crystal & case & theory & remark & Arrhenius activation energy of the reaction from the adsorbed state at 250 °C [eV] & log10 of the rate constant from the adsorbed state in s⁻¹ at 250 °C & log10 of the probability of reaction per gas-surface collision at 250 °C \\
\hline
amorphous SiO$_{2}$ with 4.1 OH/nm² & reaction O-[C5H13O2Si]* + HfCp2Me2 → O-Hf(C5H5)2Me* + [C5H13O2Si]Me (HfCp2Me2 = bis(cyclopentadienyl)dimethylhafnium) at a full inhibitor layer of trimethoxy(propyl)silane (bound by Si(nPr)(OMe)3 + H* → SiC5H13O2* + CH4O; 2.8 per nm²), 1.45 nm² surface unit cell, gas-phase pressure of 10 Pa & transition-state theory on HSE06-D3(BJ)//r2SCAN+rVV10 & not checked against measurements; from a constrained structure, not a true saddle; one patch of a glass that a learned potential made; the slab has a lower form; with estimated vibrations & 3.43 & -20.9 & -33.7 \\